underdense amorphous InGaZnO4 of density 5.24 g/cm³, In atom (bonded to 5 O; to 6 O without the defect; 3.81 Å from the defect) at interstitial H (charge -1; as H on metal; nearest metals Ga at 1.6 Å, Zn at 2.4 Å, Zn at 2.4 Å, Zn at 2.8 Å and In at 3.0 Å) | LAK on r2SCAN geometries (remark: such values missed their lab check, which had only other elements; a learned potential made the glass; usually not the lowest form at this charge) | quadrupole coupling constant C_Q of ¹¹⁵In 154 MHz